Simulation summary

SiSe (space group Pnma) was studied in HSE, where its theoretical Eg^dir equals 0.79 eV and its theoretical band gap with SOC equals 0.47 eV.
T′-Sm₂CuO₄ (space group I4/mmm) (gap: own) was studied in r2SCAN, with independent particles, where its thickness giving an optical density (OD) of 3 at a wavelength of 193 nm equals 122 nm, its n (film, λ = 193 nm) equals 2.57 and its k_film(193 nm) equals 0.84.
Within r²SCAN, V₂PtC (space group P6₃/mmc) is found to have a formation energy from the elements of -0.64 eV/atom.
TbFe2Al10 (space group Cmcm) was studied in r2SCAN+DMFT at 600 K with a fixed double counting, paramagnetic, with an assumed rate for phonons (remark: with mostly assumed scattering), where its ρ(T = 600 K) calculated within DMFT equals 137 micro-ohm cm and its DMFT thermopower in the paramagnetic state at 600 K equals -24 μV K⁻¹.
In experiments on TiN (Fm-3m), the superconducting temperature is 5.8 K (B1 (NaCl), maximum reported, may be off-stoichiometric). Within anisotropic Eliashberg theory in r2SCAN, osbornite (TiN) is found to have a Tc (anisotropic Eliashberg, r2SCAN) of 12.1 K.
La₃ScO₆ (space group R-3) was studied in r2SCAN+rVV10, where its mass density equals 5.66 g/cc, its signed distance to the hull of all other phases (positive above) equals 61 meV atom⁻¹ and its cohesive energy of the solid equals 7.14 eV/atom.
ZrNb₂C₃ (space group Immm) was studied in r²SCAN, where its intermediate principal plasma energy normalized to the largest equals 0.95, its fraction of incident solar radiation absorbed by a flat surface equals 45 %, its visible light transmission (VLT) at 10 nm film thickness equals 50 %, its quasi-static Q_LSPR (−ε1/ε2) at 633 nm equals 0.00, its reflectance (633 nm) equals 37 % and its reflectance difference between polarizations at 633 nm equals 5 points.
Within r²SCAN, Ca2Co4Ge3P (space group P4mm) (remark: the magnetic order is undecided) is found to have a largest site-resolved magnetic moment of 0.57 Bohr magnetons, a volume magnetization μ0M of 0.07 T, a magnitude of the spin polarization at the Fermi level of 19 % and an energetic preference for ferromagnetism over the lowest-lying alternative ordering of 1 meV per magnetic atom.
In the lab, Nb4AlC3 (P63/mmc) shows a density of 7 g/cm³ (413 MAX phase). Within r²SCAN, Nb₄AlC₃ MAX phase is found to have a mass density of 6.95 g/cc, a signed distance to the hull of all other phases (positive above) of 10 meV atom⁻¹, a cohesive energy of the solid of 7.17 eV/atom and a DOS at the Fermi level of 0.28 per eV per atom.
Within PBEsol with the coupling to phonons, V3GaC (space group Cmcm) is found to have an electronic specific heat coefficient γ of 10.03 mJ/(mol K²).
As measured, SnSe2 (P-3m1) has a band gap of 1.03 eV (n-type). Within HSE, SnSe2 (space group P21/c) is found to have a theoretical energy band gap of 2.33 eV.
Within r2SCAN+rVV10, orthorhombic DyAlO₃ (remark: 4f levels left out) is found to have a theoretical energy band gap of 6.38 eV.